First-principles data

AlBN2 [Pmmn]
functional: DFT-LDA
effective mass of electrons: 0.57 mₑ

orthorhombic silicon diselenide
functional: PBEsol+D3(BJ)
effective mass of electrons: 0.68 mₑ

KSbS2 [C2/c], +3.38% shear strain between [001] and [010]
functional: BLYP
effective mass of electrons: 0.50 mₑ

Cl4PbSr [R-3m]
functional: GGA-PBE
effective mass of electrons: 0.77 mₑ

Mg3SSe5Zn3 [P3m1]
functional: GGA-PBE
effective mass of electrons: 0.17 mₑ

ordered AlP0.75As0.25 [I-42m]
functional: GGA-PBEsol
effective mass of electrons: 0.30 mₑ

ordered ZnSn0.5Ge0.5N2 [Pc], biaxially strained by -1.5% in the (010) plane, cell otherwise fixed
functional: GGA-PBE
effective mass of electrons: 0.11 mₑ

ordered Ge0.5Si2.5N4 [I-4], biaxially strained by +3% in the (001) plane, cell otherwise fixed
functional: GGA-PBE
effective mass of electrons: 0.49 mₑ

LiNbO6SrZr [F-43m]
functional: optB88-vdW
effective mass of electrons: 0.49 mₑ

Hf2O8TiV [Cm], -0.75% [001] uniaxial strain
functional: r²SCAN
remark: doubtful
effective mass of electrons: 3.82 mₑ

CdPbTe2 [R3m]
functional: GGA-PBE
effective mass of electrons: 0.43 mₑ

Mg2O3Zn [P-3m1], +1.6% [1-100] uniaxial strain
functional: GLLB-SC
effective mass of electrons: 0.39 mₑ